{"compound": "AgLaSn", "space_group": "I4/mmm", "method": "DFT (PBEsol)", "formation enthalpy [eV atom⁻¹]": -0.52}